According to DD-PBE0 on HSE06 geometries, N on B's site in h-BN (P63/mmc) (at the measured lattice, charge -1, spin 1/2, about Cs symmetry, nucleus: B with 3 N at 1.44 to 1.46 Å, 4.45 Å from the atom with the most spin, mean of 2 alike) (remark: a lower, rearranged state exists) has an isotropic ¹¹B hyperfine coupling a of 1.62 MHz, an axial ¹¹B hyperfine coupling b (A∥ = a + 2b) of 0.38 MHz, a quadrupole coupling eQVzz/h of ¹¹B of 3.67 MHz and a net spin on the atom (in its Voronoi cell) of 0.001 electrons.
According to DD-PBE0 on HSE06 geometries, a substitutional Sn dopant paired with a substitutional B dopant in C (#227) (charge 0, spin 1/2, about C3v symmetry, nucleus: B with 3 C at 1.54 Å and 1 Sn at 1.94 Å, part of the defect and with the most spin) has an isotropic ¹¹B hyperfine coupling a of 76.2 MHz, an axial ¹¹B hyperfine coupling b (A∥ = a + 2b) of 30.0 MHz, a quadrupole coupling eQVzz/h of ¹¹B of 2.05 MHz and a net spin on the atom (in its Voronoi cell) of 0.354 electrons.
At the HSE06 level, Mn replacing Ga paired with B replacing Ga in GaN (charge 0, spin 2, about C1 symmetry, nucleus: B with 4 N at 1.62 to 1.68 Å, part of the defect, 3.14 Å from the atom with the most spin) (remark: in a test radical the isotropic part was over 25% off the all-electron value) shows an isotropic ¹¹B hyperfine coupling a of 3.41 MHz and an axial ¹¹B hyperfine coupling b (A∥ = a + 2b) of 0.84 MHz.
According to DD-PBE0 on HSE06 geometries, B on Si's site next to C on Si's site in 4H-SiC (P63mc) (4H polytype, charge 0, spin 1/2, on the quasi-cubic site of Si and the quasi-cubic site of Si, about C1 symmetry, nucleus: B with 3 C at 1.64 Å, part of the defect, 2.64 Å from the atom with the most spin) has an isotropic ¹¹B hyperfine coupling a of 3.21 MHz, an axial ¹¹B hyperfine coupling b (A∥ = a + 2b) of 1.42 MHz, a quadrupole coupling eQVzz/h of ¹¹B of 3.99 MHz and a net spin on the atom (in its Voronoi cell) of 0.023 electrons.
According to PBEsol on HSE06 geometries, B on Al's site next to Li on Al's site in wurtzite AlN (P63mc) (charge -1, spin 1/2, about C1 symmetry, nucleus: B with 4 N at 1.60 to 1.67 Å, part of the defect, 1.6 Å from the atom with the most spin) has an isotropic ¹¹B hyperfine coupling a of -16.5 MHz, an axial ¹¹B hyperfine coupling b (A∥ = a + 2b) of 1.91 MHz, a quadrupole coupling eQVzz/h of ¹¹B of 0.36 MHz and a net spin on the atom (in its Voronoi cell) of -0.006 electrons.
At the DD-PBE0 on HSE06 geometries level, K at an interstitial site paired with B replacing Si in α-quartz SiO₂ (#154) (charge +1, spin 1/2, about C1 symmetry, nucleus: B with 3 O at 1.35 to 1.38 Å, part of the defect, 2.79 Å from the atom with the most spin) shows an isotropic ¹¹B hyperfine coupling a of -0.27 MHz, an axial ¹¹B hyperfine coupling b (A∥ = a + 2b) of 1.04 MHz, a quadrupole coupling eQVzz/h of ¹¹B of 3.44 MHz and a net spin on the atom (in its Voronoi cell) of -0.001 electrons.
At the HSE06 level, B on Si's site next to F on O's site in HfSiO4 (I41/amd) (charge +1, spin 1/2, about Cs symmetry, nucleus: B with 3 O at 1.35 to 1.43 Å, part of the defect, 1.43 Å from the atom with the most spin) (remark: in a test radical the isotropic part was over 25% off the all-electron value) shows an isotropic ¹¹B hyperfine coupling a of -28.1 MHz and an axial ¹¹B hyperfine coupling b (A∥ = a + 2b) of 4.40 MHz.